Calculated properties

formula & symmetry & functional & remark & magnetic moment [μB/atom] \\
\hline
Lu$_2$CdTiO$_6$ & Cm & r2SCAN & - & 0.00 \\
RbBr$_2$F & P4/mmm & r2SCAN+rVV10 & - & 0.00 \\
Sc$_3$Hf$_8$Cu$_8$ & I4/mmm & r2SCAN & - & 0.00 \\
GaV$_2$O$_4$ & I4$_1$/amd & r2SCAN+U & - & 0.00 \\
Co$_3$GeSi$_2$ & P2$_1$ & r2SCAN & - & 0.00 \\
Li$_5$AuAs$_2$ & P6$_3$/mmc & r2SCAN & - & 0.00 \\
WBr2Cl2 & Cmmm & r2SCAN+U+rVV10 & - & 0.00 \\
NaMn$_2$O$_4$ & Pmmn & r2SCAN+U & - & 0.00 \\
PdS2O7 & P21 & r2SCAN+rVV10 & - & 0.00 \\
Cs2MnCrS4 & C2 & r2SCAN & - & 0.88 \\
Ta$_2$NCl$_2$ & P$\bar{3}$m1 & PBE & - & 0.00 \\
NbAl$_2$ & I4$_1$/amd & r2SCAN & - & 0.00 \\
LuThTaO$_6$ & P$\bar{1}$ & r2SCAN & - & 0.00 \\
Sr(OH)$_2$·H$_2$O & Cm & r2SCAN+rVV10 & - & 0.00 \\
TmPt$_2$B & P6$_2$22 & PBE & 4f moments left out & 0.00 \\
Li$_5$TlS$_4$ & P$\bar{3}$m1 & PBEsol & - & 0.00 \\
cubic francium thorium bromide (Fr2ThBr6) & Fm-3m & r2SCAN+rVV10 & - & 0.00 \\
CoPdF$_6$ & R$\bar{3}$ & r2SCAN & - & 0.38 \\
Ag2GaBS4 & I-4 & r2SCAN & - & 0.00 \\
VPtB & Cmcm & r2SCAN & - & 0.00 \\
Li$_2$MgS$_2$ & Pna2$_1$ & r2SCAN & - & 0.00 \\
Mg$_4$MnN$_4$F & I$\bar{4}$ & r2SCAN+rVV10 & - & 0.20 \\
MgAuIn & Pnma & r2SCAN & - & 0.00 \\
La$_2$VTcO$_6$ & R$\bar{3}$ & r2SCAN+U & - & 0.00 \\
NiRhF$_8$ & P$\bar{1}$ & r2SCAN+U & - & 0.10 \\
Sc$_2$Ni$_3$B$_6$ & Cmmm & PBE & - & 0.00 \\
CsCuFeF6 & C2/m & r2SCAN+U & - & 0.00 \\
BaPa$_2$O$_6$ & P6$_3$/mcm & r2SCAN & - & 0.00 \\
Sr$_2$OI$_3$ & C2/m & r2SCAN+rVV10 & - & 0.00 \\
tetragonal sodium lutetium antimonide (Na3LuSb2) & I-42d & r2SCAN & - & 0.00 \\
LuAgOSe & Pmmn & r2SCAN+D4 & - & 0.00 \\
Pd$_2$CuIn & Pmmn & r2SCAN & - & 0.00 \\